First-principles data

With r²SCAN, we obtain for a neutral Te vacancy (next to 1 Cd and 5 Sn) in CdSn4Te5 (I4/mmm) (50-atom cell) a mean radial shift ⟨Δr⟩ of the defect's first neighbours (negative if inward) of -0.097 angstrom and a greatest distance moved by any host atom of 0.614 angstrom.